Calculated properties

Compound & Symmetry & Method & Result \\
\hline
monoclinic CsHf4O7N & #15 & DFT-PBEsol & crystallographic density Dx 7.13 g/cm³; energy relative to the most stable decomposition products 39 meV atom⁻¹ \\
triclinic Rb2GeBr4 & #2 & DFT-r2SCAN & crystallographic density Dx 3.31 g/cm³; cohesive energy 2.90 eV/atom \\
Co2SbTe2Se & P21/c & DFT-r2SCAN & crystallographic density Dx 7.79 g/cm³; energy relative to the most stable decomposition products 31 meV atom⁻¹; cohesive energy 3.38 eV/atom; Fermi-level density of states 0.28 per eV per atom \\
triclinic Ti15Sn4WO40 & #2 & DFT-r2SCAN & crystallographic density Dx 5.16 g/cm³; energy relative to the most stable decomposition products 41 meV atom⁻¹; cohesive energy 6.35 eV/atom; Fermi-level density of states 0.13 per eV per atom \\
hexagonal Mn7Ge4 & #194 & DFT-r2SCAN & crystallographic density Dx 6.95 g/cm³; energy relative to the most stable decomposition products 57 meV atom⁻¹; cohesive energy 3.60 eV/atom; Fermi-level density of states 0.57 per eV per atom \\
VNiB & Pnma & DFT-r2SCAN & crystallographic density Dx 7.09 g/cm³; energy relative to the most stable decomposition products 37 meV atom⁻¹; cohesive energy 5.75 eV/atom; Fermi-level density of states 0.19 per eV per atom \\
rhombohedral Zn12TiS13 & #146 & DFT-HSE06 & crystallographic density Dx 3.94 g/cm³; energy relative to the most stable decomposition products 38 meV atom⁻¹ \\
tetragonal TaVO5 & #85 & DFT-r2SCAN & crystallographic density Dx 5.70 g/cm³; energy relative to the most stable decomposition products 26 meV atom⁻¹; cohesive energy 6.64 eV/atom \\
triclinic MoSi6PSe8S8 & #1 & r2SCAN+rVV10 & crystallographic density Dx 3.35 g/cm³; cohesive energy 4.01 eV/atom \\
Rb2NaRuBr6 & P21/c & r2SCAN+rVV10 & crystallographic density Dx 4.28 g/cm³; energy relative to the most stable decomposition products 34 meV atom⁻¹; cohesive energy 3.15 eV/atom \\
orthorhombic K6Na3Al3H4F14 & #71 & DFT-r2SCAN & crystallographic density Dx 2.75 g/cm³; energy relative to the most stable decomposition products 8 meV atom⁻¹; cohesive energy 4.13 eV/atom \\
Sr20O8(AsO3)5(AsO4)3 & P1 & HSEsol & crystallographic density Dx 4.57 g/cm³; energy relative to the most stable decomposition products 50 meV atom⁻¹ \\
rhombohedral Na2Hf8(CN2)5N8 & #166 & DFT-r2SCAN & crystallographic density Dx 7.24 g/cm³; energy relative to the most stable decomposition products 34 meV atom⁻¹; cohesive energy 6.55 eV/atom \\
orthorhombic ScO(IO3) & #62 & r2SCAN+D4 & crystallographic density Dx 4.17 g/cm³; energy relative to the most stable decomposition products 65 meV atom⁻¹ \\
cubic Ti3Ir2SnO & #227 & DFT-r2SCAN & crystallographic density Dx 10.75 g/cm³; energy relative to the most stable decomposition products 79 meV atom⁻¹; cohesive energy 6.22 eV/atom; Fermi-level density of states 0.29 per eV per atom \\
monoclinic Fe5CoAl6 & #10 & DFT-r2SCAN & crystallographic density Dx 5.61 g/cm³; energy relative to the most stable decomposition products 48 meV atom⁻¹; cohesive energy 4.38 eV/atom; Fermi-level density of states 0.48 per eV per atom \\
monoclinic Zr4SnTa2O14 & #15 & DFT-r2SCAN & crystallographic density Dx 6.86 g/cm³; energy relative to the most stable decomposition products 20 meV atom⁻¹; cohesive energy 7.18 eV/atom \\
K2NaY5Bi4Se2 & R-3m & r2SCAN+rVV10 & crystallographic density Dx 5.30 g/cm³; energy relative to the most stable decomposition products 31 meV atom⁻¹; cohesive energy 4.09 eV/atom; Fermi-level density of states 0.21 per eV per atom \\
rhombohedral LuInS2 & #166 & r2SCAN+rVV10 & crystallographic density Dx 6.09 g/cm³; energy relative to the most stable decomposition products 51 meV atom⁻¹; cohesive energy 4.93 eV/atom \\
Ta3W12MoN24 & P-31m & DFT-PBEsol & crystallographic density Dx 12.09 g/cm³; energy relative to the most stable decomposition products -16 meV atom⁻¹; Fermi-level density of states 0.14 per eV per atom \\
triclinic Sn4V16O47Se & #1 & DFT-r2SCAN & crystallographic density Dx 3.46 g/cm³; energy relative to the most stable decomposition products 56 meV atom⁻¹; cohesive energy 5.56 eV/atom \\
TiRh3Ga2 & Cmmm & DFT-PBEsol & crystallographic density Dx 9.99 g/cm³; Fermi-level density of states 0.29 per eV per atom \\
trigonal Ti9O2N4 & #165 & DFT-r2SCAN & crystallographic density Dx 5.17 g/cm³; energy relative to the most stable decomposition products 42 meV atom⁻¹; cohesive energy 6.31 eV/atom; Fermi-level density of states 0.42 per eV per atom \\
triclinic Ca16AuTi15O46(O2) & #1 & r2SCANh & crystallographic density Dx 4.28 g/cm³; energy relative to the most stable decomposition products 45 meV atom⁻¹ \\
Cs2PtTe2S & P-1 & DFT-r2SCAN & crystallographic density Dx 5.49 g/cm³; energy relative to the most stable decomposition products 15 meV atom⁻¹; cohesive energy 3.35 eV/atom \\
Ti2PdSn & I4/mmm & DFT-r2SCAN & crystallographic density Dx 7.72 g/cm³; energy relative to the most stable decomposition products 5 meV atom⁻¹; cohesive energy 4.70 eV/atom; Fermi-level density of states 0.68 per eV per atom \\
rhombohedral YAg6F12 & #148 & DFT-r2SCAN & crystallographic density Dx 5.52 g/cm³; energy relative to the most stable decomposition products 48 meV atom⁻¹; cohesive energy 3.58 eV/atom; Fermi-level density of states 0.28 per eV per atom \\
tetragonal Nb2Ru5SiB2 & #127 & DFT-r2SCAN & crystallographic density Dx 9.85 g/cm³; energy relative to the most stable decomposition products -128 meV atom⁻¹; cohesive energy 6.79 eV/atom; Fermi-level density of states 0.33 per eV per atom \\
Ti2IrO6 & P42/mnm & DFT-PBEsol & crystallographic density Dx 6.78 g/cm³; energy relative to the most stable decomposition products 89 meV atom⁻¹; Fermi-level density of states 0.57 per eV per atom \\
triclinic TlAlAs2S5 & #1 & DFT-r2SCAN & crystallographic density Dx 3.91 g/cm³; energy relative to the most stable decomposition products 26 meV atom⁻¹; cohesive energy 3.45 eV/atom \\
Bi4Mn6O19 & I23 & SCAN & crystallographic density Dx 7.57 g/cm³; Fermi-level density of states 0.30 per eV per atom \\
tetragonal Mg2HfSe4 & #91 & r2SCAN+rVV10 & crystallographic density Dx 5.26 g/cm³; energy relative to the most stable decomposition products 44 meV atom⁻¹; cohesive energy 4.48 eV/atom \\